| Compound | Symmetry | System | Theory | Remark | Result |
|---|---|---|---|---|---|
| ZrMn6Sn6 | P6/mmm | point defect In_Sn (site 2 of 3), 1 out of 18 | MACE-MPA-0 (machine-learned potential) | - | substitutional energy 0.4 eV |
| PdCu5(1 0 0) surface | Cmmm | t_film = 3.7 Å | r²SCAN+SOC | - | density of states N(E) averaged over approximately EF ± 0.2 eV 0.305 states/eV per atom |
| SnPtO4 | P2/m | substitutional vanadium on the Sn site, 1 out of 4 | r²SCAN | - | substitutional energy -2.4 eV |
| HfZr2CN2 | I4/mmm | point defect Si_C, 1 out of 5 | AM05 | - | density of states N(E) averaged over approximately EF ± 0.4 eV 0.277 states/eV per atom |
| ZrTe | - | 2D form | HSE06 | doubtful | valence band maximum below the vacuum level 3.9 eV |
| LaAg2CdIn | P4/mmm | - | PBEsol | - | heat of formation -0.2 eV per atom |
| A15 Nb3Sn | Pm-3n | Si substituting for Sn, 1 in 8 | r²SCAN | - | length of lattice vector a 5.278 angstrom; average bond length at the dopant site (12 nearest neighbors) 2.847 angstrom; relative change in volume per atom -1.333 % |
| BaPdGa | P63/mmc | point defect Sr_Ba, 25% Sr doping | PBEsol | - | density of states N(E) averaged over approximately EF ± 0.4 eV 0.723 states/eV per atom |
| Sr2SnTe3 | C2/c | - | PET-MAD-S 1.6 (machine-learned potential) | - | Hill shear modulus 21.65 GPa; E_Hill 53.48 GPa; max. Γ phonon freq. (computed cell) 136.5 cm⁻¹; νH 0.235; polycrystalline longitudinal sound velocity 3.462 km/s; transverse acoustic velocity vT in polycrystalline form 2.038 km/s |
| Zr2AgS4 | I41/amd | neutral S vacancy, 28-atom cell | rMGGAC | - | density of states N(E) averaged over approximately EF ± 0.4 eV 0.421 states/eV per atom |
| La2InGa | P4/mmm | (110) surface, 8.0 Å film | HSE06 | - | density of states N(E) averaged over approximately EF ± 0.2 eV 0.898 states/eV per atom |
| ordered Y6PbAs3.5Sb3.5 | P-1 | near pair | r²SCAN | - | density of states N(E) averaged over approximately EF ± 0.4 eV 0.283 states/eV per atom; pair association energy (negative favors association) -0.010 eV |
| CaMgGe | Pnma | (100) surface, 14.8 Å film | optB86b-vdW | doubtful: the gap is so narrow that the bands may be crossed or inverted | theoretical minimum direct band gap 0.092 eV |
| Sc3Pd2Zn(1 1 0) surface | P4/mmm | t_film = 4.7 Å | PBEsol | - | surface formation energy 1.4 J m⁻² |
| Sn2OFBr(1 1 0) surface | Cmme | t_film = 10.3 Å | r²SCAN+D3(BJ)-ATM | - | E_vac − E_CBM 3.1 eV |
| MnAl12 | Im-3 | Co substituting for Mn, 1 in 4 | optB88-vdW | doubtful: it includes the strain energy of another functional's geometry | substitutional energy 0.1 eV |
| KCoCl3(10-10) surface | P63/mmc | t_film = 5.9 Å | SCAN+rVV10 | - | valence band maximum below the vacuum level 5.8 eV |
| PtCoO2 | R-3m | point defect Cl_O, 1 out of 14 | PBEsol | - | substitutional energy 3.5 eV |
| Al4ZrTiO10 | Amm2 | neutral Al vacancy (site 1 of 2), 48-atom cell | LDA | - | theoretical energy separation between the highest filled and lowest empty states 0.342 eV |
| TaAuAg | - | film with its surfaces parallel to the (110) planes, approximately 8 Å thick, with Mg on the outermost Ag sites | PBEsol | - | average nearest-neighbor distance 2.780 angstrom; vertical distance between the top and bottom atoms 6.384 angstrom; dNN between a substituted site and the rest of the film 2.773 angstrom |
| PdAg | P-6m2 | - | PET-MAD-S 1.6 (machine-learned potential) | - | heat of formation 0.0 eV per atom |
| ordered Ni2Ge0.75Si0.25 | Imm2 | neutral point defect V_Ni (site 1 of 5), supercell of 36 atoms | r²SCAN+rVV10 | - | density of states N(E) averaged over approximately EF ± 0.4 eV 0.531 states/eV per atom |
| La2IrGe3 | P6/mmm | point defect Cu_Ir, 1 out of 4 | r²SCAN+D3(BJ)+SOC | - | density of states N(E) averaged over approximately EF ± 0.4 eV 0.419 states/eV per atom |
| PtZn3 | - | film with its surfaces parallel to the (100) planes, approximately 8 Å thick, with Co on the outermost Pt sites | PBEsol | - | average nearest-neighbor distance 2.534 angstrom; vertical distance between the top and bottom atoms 5.579 angstrom; dNN between a substituted site and the rest of the film 2.464 angstrom |